Computed values

AuCu3-type YIn3 by vdW-DF-cx → DOS within ~0.2 eV of EF 0.470 states/eV per atom
hexagonal Sr2Ag2CTe (space group P-6m2) by GGA-PBEsol (remark: doubtful) → DOS within ~0.2 eV of EF 0.055 states/eV per atom
B2 nickel monoaluminide (space group Pm-3m), 8 GPa by PBE+D2 → DOS within ~0.2 eV of EF 0.394 states/eV per atom, mean Fermi speed 7.580 10⁵ m/s
rhombohedral Co2PCl (space group R3m) by DFT-LDA (remark: doubtful: it relaxed to a cell whose proportions differ from the given one's by over 8%) → DOS within ~0.2 eV of EF 0.591 states/eV per atom, mean Fermi speed 2.674 10⁵ m/s, spin polarization near the Fermi level -45.79 %, largest on-site spin moment 1.169 μB
monoclinic Zr2TaMoC4 (space group C2/m), +3% (100) biaxial strain, out-of-plane dimension fixed by r²SCAN → DOS within ~0.2 eV of EF 0.377 states/eV per atom, energy relative to the unstrained structure 41.73 meV/atom, average of the two in-plane principal stresses (tension taken as positive) 17.79 GPa
hexagonal SiSn (space group P6_3/mmc) by optB86b-vdW → DOS within ~0.2 eV of EF 0.534 states/eV per atom, mean Fermi speed 10.31 10⁵ m/s
SnReS3Se (space group P3m1), -1.2% uniaxial strain along [0001] by DFT-LDA → DOS within ~0.2 eV of EF 0.500 states/eV per atom
monoclinic PtNi3Ge4 (space group Pm), +0.5% isotropic strain within the (100) plane by PW91 → DOS within ~0.2 eV of EF 0.367 states/eV per atom
PdFeTe2Se2 (space group P2/m) by r²SCAN → DOS within ~0.2 eV of EF 0.393 states/eV per atom, spin polarization near the Fermi level -21.75 %, largest on-site spin moment 1.498 μB
Sc2In (space group P63/mmc) by GGA-PBE → DOS within ~0.2 eV of EF 1.376 states/eV per atom
rhombohedral PtAl (space group R-3m) by GGA-PBEsol → DOS within ~0.2 eV of EF 0.272 states/eV per atom, mean Fermi speed 9.646 10⁵ m/s, Voigt–Reuss–Hill shear modulus 61.85 GPa, Hill-averaged Young's modulus 167.5 GPa, E − E(P213) 261.7 meV/atom, Hill-averaged Poisson ratio 0.354
MoSn (space group P63mc) by GGA-PBEsol (remark: doubtful) → DOS within ~0.2 eV of EF 0.433 states/eV per atom
WC-type MoN (space group P-6m2) by rSCAN → DOS within ~0.2 eV of EF 0.523 states/eV per atom, mean Fermi speed 6.541 10⁵ m/s
orthorhombic WRuIrCo (space group Pmmm), +1.5% uniaxial deformation along [100], cell otherwise fixed by optB88-vdW → DOS within ~0.2 eV of EF 0.556 states/eV per atom, mean Fermi speed 4.555 10⁵ m/s, energy relative to the unstrained structure 4.698 meV/atom, uniaxial normal stress (compression negative) 7.040 GPa
hexagonal LaInGa (space group P-6m2), +1.5% (10-10) biaxial strain, out-of-plane dimension fixed by PBE+D4 → DOS within ~0.2 eV of EF 0.559 states/eV per atom, mean Fermi speed 4.938 10⁵ m/s
cubic Fe4N (tetrairon mononitride) (space group Pm-3m) by DFT-LDA → DOS within ~0.2 eV of EF 1.115 states/eV per atom, spin polarization near the Fermi level 11.17 %, largest on-site spin moment 2.888 μB; vs measured: ordered moment 2.98 μB (E2_1 cubic, for Fe, 1a site)
B1 carborundum by GGA-PBE → DOS within ~0.2 eV of EF 0.153 states/eV per atom, mean Fermi speed 4.992 10⁵ m/s, E − E(P63mc) 743.5 meV/atom
HfSnSe2Te2, 2D form, uniaxially strained in-plane by +1%, normal to a shortest lattice vector by GGA-PBE → DOS within ~0.2 eV of EF 0.257 states/eV per atom, energy relative to the unstrained structure 0.660 meV/atom, uniaxial membrane stress (negative in compression) 0.419 N/m
hexagonal TaMoS4 (space group P-6m2), +2% isotropic strain within the (0001) plane by PBE+D3(BJ) → DOS within ~0.2 eV of EF 0.401 states/eV per atom, energy relative to the unstrained structure 11.44 meV/atom, average of the two in-plane principal stresses (tension taken as positive) 5.084 GPa
rhombohedral Ag3Au3Sn2 (space group R3m) by PW91 → DOS within ~0.2 eV of EF 0.293 states/eV per atom
VWO4 (space group Cmmm) by GGA-PBEsol (remark: not the ground state) → DOS within ~0.2 eV of EF 0.549 states/eV per atom, spin polarization near the Fermi level 16.35 %
1T-platinum(IV) selenide (space group P-3m1) by SCAN → DOS within ~0.2 eV of EF 0.156 states/eV per atom
trigonal GeSi2C2Sn (space group P3m1) by WC → DOS within ~0.2 eV of EF 0.133 states/eV per atom
rhombohedral Zr5C2N3 (space group R-3m) by DFT-LDA → DOS within ~0.2 eV of EF 0.231 states/eV per atom